Computed values

Within r2SCAN+rVV10, anatase TiO₂ (100) (bulk I41/amd, free-standing slab, 8 cation layers) (cell: 2×1, cell area: 72 Å², H₂O uptake: 10 per face per cell) (remark: not checked against measurements) is found to have a percentage change from bulk in the separation of cation layers 1 and 2 (labelled from the surface inwards, mean of upper and lower faces) of -0.7 %, a percentage change from bulk in the separation of cation layers 2 and 3 (labelled from the surface inwards, mean of upper and lower faces) of 1.2 %, a percentage change from bulk in the separation of cation layers 3 and 4 (labelled from the surface inwards, mean of upper and lower faces) of -0.7 % and a percentage change from bulk in the separation of cation layers 4 and 5 (labelled from the surface inwards, mean of upper and lower faces) of 0.7 %.
Within DFT (r2SCAN), the H-H pair (interstitial H) in Ru (P63/mmc) (96-site supercell, 4.25 Å apart, sharing no host neighbours, each H beside 6 Ru) is found to have a relaxation volume difference ΔΩ_rel (pair minus sum of isolated defects) of -0.1 Å³, a max. displacement of a matrix atom of 0.04 Å, a QTAIM atomic charge q(H) of -0.20 e and a closest H-Ru contact of 1.93 Å.
Within harmonic transition-state theory on r2SCAN+rVV10//rev-vdW-DF2, the splitting of surface-bound RhO into adsorbed rhodium and oxygen atoms on Rh(111) (remark: the same calculation in rev-vdW-DF2 missed its lab check on barriers; the slab's lower magnetic state isn't used) is found to have a log10(k_f/s⁻¹) at 200 °C of 11.4, a log10(k_f/s⁻¹) at 300 °C of 11.7, a log10(k_f/s⁻¹) at 400 °C of 11.9 and a log10 of the reverse rate coefficient in s⁻¹ per surface site at 300 °C, for unit coverages of the reacting species of 9.3.
Within HSE06 at r2SCAN's lattice, a defect pair of N at the O position and F at the O position (N_{O}–F_{O}) in ferroelectric orthorhombic hafnium oxide (net charge +2, oxygen site of coordination number 3, defect symmetry C1) is found to have a d(N–O) at the defect of 1.520 Å and an average distance between the defect F atom and 2 neighboring Hf atoms of 2.198 Å.
Nitrogen vacancies in beta-silicon nitride (N 2c site on the threefold axis, +1 charge state) was studied in PBEsol (partly with r2SCAN force constants) + T-matrix (remark: not checked against measurements; the defect's scattering is probably a little low; a weak resonance can come from the cell's size; this method makes the pure crystal's conductivity far too high; a lower structure may have been missed; this charge state may not be the stable one), where its frequency of resonant phonon scattering equals 4.4 THz.
The band of the Hf-N stretch of N bonded to two C and Hf (mixed with the rock of CH3 bonded to N; one mode per cell) at the reacting site after the step O-H* + HfCp(NMe2)3 → O-Hf(C5H5)(NMe2)2* + HNMe2 on α-cristobalite SiO₂(101) with a single-silanol density of 4.9 nm⁻² (1.6 nm² per periodic cell) was studied in DFT (PBEsol) (remark: not checked against measurements; the product may have lower forms; rough, from few k-points), where its in-plane IR intensity per cell (x + y) equals 19 km/mol.
Li₂AuGe (#216) (relaxed using the r2SCAN functional) was studied in r2SCAN+SOC, where its ρ₀ × λ, isotropic constant electron mean free path equals 11.3 ×10⁻¹⁶ Ω m².
Within scalar-relativistic r2SCAN, an isolated pair of neutral Si and Bi atoms (lowest electronic state found, positive if the Bi end is positive) is found to have a μ at 2 Å separation of 0.23 D and a μ at 2.2 Å separation of 0.23 D.
Within DFT (r2SCAN), Y at the Ti position (Y_{Ti}) in tetragonal lead titanate (#99) (remark: this charge state isn't settled) is found to have a d_NN(Y–O) at q = +1 of 2.17 Å and an off-centre displacement of the Y atom at charge +1 of 0.03 Å.
Within r2SCAN+rVV10 on rescaled rev-vdW-DF2 geometries, subsurface hydrogen occupying an interstitial position in Cu(100) (1.7 hydrogen atoms per nm², in the most stable of the sites lying up to 2.15 Å under the surface) (remark: the same calculation in rev-vdW-DF2 missed its lab check on pure metals) is found to have an incorporation energy of H with μ_H = ½ E(H₂) (gas-phase molecule, negative if exothermic) of 0.57 eV and an energy with respect to surface-adsorbed H of 0.82 eV.
An O atom (bonded to 2 In, 1 Ga and 1 Zn; 3.17 Å from the defect) at interstitial H (charge +1; as a hydroxyl; nearest metals In at 2.5 Å, In at 2.7 Å, Zn at 2.8 Å, In at 2.9 Å and In at 3.0 Å) in amorphous In-Ga-Zn oxide (In:Ga:Zn = 5:1:3) was studied in DFT (r2SCAN) (remark: such values missed their lab check; a learned potential made the glass), where its C_Q (e²qQ/h) of ¹⁷O equals 3.08 MHz and its asymmetry parameter η of the electric field gradient tensor equals 0.66.
Within DFT (r2SCAN), Cu at the coincidence interface of Al(111) with Al2-terminated α-Al2O3(0001) (Γ = 1/0.83 atoms/nm², 3:1 interface supercell, twisted by 30°, Al₂O₃ lattice strained 2.8% and 2.8%) (remark: not checked against measurements; an idealized interface, with no sites tried inside the Al2O3; the interface's composition is only metastable) is found to have an energy change on moving the solute from a substitutional site in bulk Al to the most stable segregation site of -0.09 eV.
An O atom (bonded to 4 In; to 3 In without the defect; 3.66 Å from the defect) at an O vacancy holding one H (charge -1; as H on metal; the missing O was bonded to 3 In; nearest metals In at 2.1 Å, In at 2.4 Å, In at 2.5 Å, In at 3.2 Å and In at 3.6 Å) in amorphous In₂O₃ was studied in HSE06 on r2SCAN geometries (remark: such values missed their lab check; a learned potential made the glass; it may ionize in a larger cell; metals trap two of the electrons, and in HSE06 such forms are almost never as stable as charge +1; includes a lasting rearrangement of the glass), where its C_Q (e²qQ/h) of ¹⁷O equals 2.27 MHz.
an interstitial N2 molecule in amorphous Ga-Zn oxide (Ga:Zn = 1:1) (at a site beside a void where it rests at charge 0 as an N2 molecule, with N bonded to no metal, and N bonded to Zn at 2.29 Å, Fermi level at the conduction band minimum, against N2 gas) was studied in DFT (r2SCAN) (remark: a learned potential made the glass; not checked against measurements; without dispersion; one site in one model), where its E_form, charge state 0 equals 1.35 eV.
An In atom (with a share of the trapped electrons; neighbours O at 2.08, 2.12 and 2.15 Å; nearest metal In at 2.96 Å; 5.43 Å from the defect) at interstitial H (charge -1; as a hydroxyl; nearest metals Ga at 2.5 Å, In at 2.6 Å, Zn at 2.8 Å, In at 3.0 Å and In at 3.1 Å) in low-density a-InGaZnO₄ (ρ = 5.24 g/cm³) was studied in DFT (r2SCAN) (remark: such values missed their lab check, which had only other elements; a learned potential made the glass; metals trap two of the electrons, and in HSE06 such forms are almost never as stable as charge +1), where its QCC C_Q for In-115 equals -256 MHz and its asymmetry parameter η of the electric field gradient tensor equals 0.32.
wurtzite Al0.75Sc0.25N with Zn on 2.08% of the cation sites and Si on 2.08% of the cation sites (stress-free, one quasi-random Al34Sc12SiZnN48 cell) was studied in r2SCAN+rVV10, where its open-circuit longitudinal sound velocity along the c axis equals 9.34 km s⁻¹.
tetragonal (P42/nmc) HfO2 with Sr on 6.25% of the cation sites and compensating vacancies on 3.12% of the O sites (clamped to the polar phase's (111) plane at 0% biaxial strain, in its own lowest orientation, one quasi-random Hf30Sr2O62 cell) was studied in r2SCAN+rVV10 (remark: the tetragonal cell is distorted, and is tetragonal only on average), where its effective coordination number of Sr equals 7.4, its average bond length l_av of Sr equals 2.497 Å, its effective coordination number of Hf equals 6.7, its average bond length l_av of Hf equals 2.135 Å, its effective coordination number of O equals 3.4 and its average bond length l_av of O equals 2.142 Å.
Within ωB97M-V/SMD//B3LYP-D4, the third intermediate in the aqueous cleavage of the Si-N bond of SiH2(NH2)-NHSiH3 (a cluster model of hydrogen-rich nitride or polysilazane) by acid hydrolysis with H3O⁺ (3 further explicit waters, etchant at 1 mol/L, associative path; at this point: adduct) is found to have a WBI(Si–N_leaving) of 0.42, a net atomic charge of the silicon centre from intrinsic atomic orbitals of 1.28 e, an IAO-derived partial atomic charge on the N being displaced of -0.93 e and a Wiberg bond order of the new Si–O bond of 0.74.
Within LDA on r2SCAN+rVV10 geometries, (0001)-oriented wurtzite-type Al₀.₆₇Sc₀.₃₃N between B-terminated ZrB₂(0001) electrodes at zero bias (single-domain ordered alloy film of 8 cation planes, less abundant cation in zigzag chains, atomically sharp contacts to AlB₂-type ZrB₂ strained to the film) (remark: not checked against measurements) is found to have an E_z in the film (+z along the out-of-plane polarization) of 5.7 MV/cm.
Within DFT (r2SCAN), F at the Si position (F_{Si}) in FeSi-type ruthenium monosilicide (#198) is found to have a Q_Bader(F), q = +1 of -0.68 e, a Q_Bader(F), q = 0 of -0.69 e and a Q_Bader(F), q = -1 of -0.70 e.
Within DFT (PBEsol), SrAuIn (Pnma) (r2SCAN structure, axes b < a < c) is found to have a (ρ₀λ)_a, constant mean free path of 32.2 ×10⁻¹⁶ Ω m², a ρλ along the b axis at constant λ of 21.6 ×10⁻¹⁶ Ω m², a resistivity–mean free path product for transport along c, constant-λ approximation of 22.7 ×10⁻¹⁶ Ω m² and a resistivity × mean free path (constant MFP, based on direction-averaged conductivity) of 24.7 ×10⁻¹⁶ Ω m².
An H atom (neighbours Zn at 1.65 Å (which has 3 O), Zn at 1.69 Å (3 O); nearest O at 2.69 and 2.83 Å) at an O vacancy holding one H (charge -1; as H on metal; the missing O was bonded to 1 In, 1 Ga and 2 Zn; nearest metals Zn at 1.9 Å, Zn at 1.9 Å, In at 2.5 Å, Ga at 2.9 Å and In at 3.4 Å) in a-InGaZnO (In:Ga:Zn = 1:1:2) was studied in HSE06 on r2SCAN geometries (remark: such values missed their lab check, which had only other elements; a learned potential made the glass; it may ionize in a larger cell; metals trap two of the electrons, and in HSE06 such forms are almost never as stable as charge +1; includes a lasting rearrangement of the glass), where its ²H quadrupole coupling constant C_Q equals 0.062 MHz and its asymmetry parameter η of the electric field gradient tensor equals 0.56.
Within binary-encounter-Bethe (BEB) theory on Hartree-Fock orbitals with an ωB97M-V threshold, gaseous Se(SH) (name: (sulfanyl)selenium) (remark: not checked against measurements) is found to have a total electron-impact ionization cross section at 10 eV of 0.131 Å², a total electron-impact ionization cross section at 12 eV of 0.816 Å², a total electron-impact ionization cross section at 15 eV of 2.11 Å², a total electron-impact ionization cross section at 20 eV of 4.16 Å², a total electron-impact ionization cross section at 30 eV of 6.54 Å² and a total electron-impact ionization cross section at 50 eV of 8.07 Å².
one zirconium atom on an unsupported, defect-free monolayer of 1T-HfS₂ was studied in HSE06+rVV10 on r2SCAN+rVV10 geometries (remark: not checked against measurements), where its trans-sheet penetration energy barrier measured from the as-landed position equals 3.03 eV and its E_b for penetration through the sheet, from the most stable site equals 3.12 eV.
Within PBE0-D3(BJ), the gas-phase reaction GeMe2(NMe2)2 → GeMe(NMe2)2 + Me is found to have a r(Ge-C), leaving ligand, reactant geometry of 1.948 Å, a cumulative Wiberg-Mayer bond order of the leaving ligand to the remaining fragment of 0.87, a relaxed force constant of the breaking bond of 255 N/m, a q_Bader(leaving ligand) in the reactant of -0.39 e and an unrelaxed electronic dissociation energy of 368 kJ/mol.
Ru substituting for Al at the coincidence interface of RuAl(110) with Ti-terminated TiN(111) (one antisite atom per 1.64 nm², matched at 13:21 surface cells, rotated by 11.3°, TiN strained by 1.7% and -1.2%) was studied in DFT (PBEsol) (remark: the same calculation in r2SCAN missed its lab check; an idealized interface, with no sites tried inside the TiN; the conductor would break within itself first), where its antisite-induced change in W_sep per atom, Rice–Wang thermodynamic model, antisite on the RuAl fracture surface (negative if embrittling) equals 0.59 eV.
Within HSE06 on r2SCAN geometries, an O atom (bonded to 1 In and 2 Ga; 3.36 Å from the defect) (the lower in coupling of 2 such) at an O vacancy (charge 0; the missing O was bonded to 1 In and 2 Ga; nearest metals Ga at 1.6 Å, Ga at 1.7 Å, In at 2.2 Å, In at 3.3 Å and Ga at 3.5 Å) in amorphous InGaO_x (In/Ga = 1/2) (remark: such values missed their lab check; a learned potential made the glass) is found to have a C_Q (e²qQ/h) of ¹⁷O of -5.56 MHz.
The reaction Al* + F* + SiI4(g) → AlI* + SiFI3(g) at a top Al atom (originally bonded to 5 F) on amorphous AlF₃ (1.39 nm² slab cell) was studied in RPBE//r2SCAN+rVV10 (remark: not checked against measurements; one site of one small amorphous model), where its energy change on ligand uptake equals 0.02 eV.
Within DD-r2SCAN, O at the C position (O_{C}) in 4H-silicon carbide (#186) (at the h site of C, total magnetic moment 0 μ_B for q = +2 and 1 μ_B for q = +1) (remark: such barriers missed their lab check, and real ones can be far lower) is found to have a classical barrier to hole trapping by the defect in charge state +1, from configuration-coordinate curves of 1.98 eV and a Marcus barrier height for hole trapping at the defect with charge +1 of 0.93 eV.
Within r2SCAN+SOC, LaCuSi (P63/mmc) (r2SCAN structure) is found to have a (ρ₀λ)_a, constant mean free path of 31.3 ×10⁻¹⁶ Ω m², a resistivity–mean free path product for transport along c, constant-λ approximation of 76.5 ×10⁻¹⁶ Ω m² and a resistivity × mean free path (constant MFP, based on direction-averaged conductivity) of 39.0 ×10⁻¹⁶ Ω m².
Within r2SCAN-D4//ωB97X-D3(BJ), the gas-phase dissociative ionization e⁻ + Ru(CO)3(PF3) → Ru(CO)3 + PF3⁺ + 2 e⁻ (remark: not checked against measurements) is found to have a minimum energy thermochemically required for the reaction at 0 K of 12.78 eV.
Within BEEF-vdW on rescaled rev-vdW-DF2 geometries, a layer of atomic F on the Mo(110) surface (5.3 F atoms per nm²) (remark: the same calculation in rev-vdW-DF2 missed its lab check on pure metals) is found to have a mean adsorption energy per F atom (F taken from gaseous HF minus ½ H2, negative if exothermic) of -1.35 eV.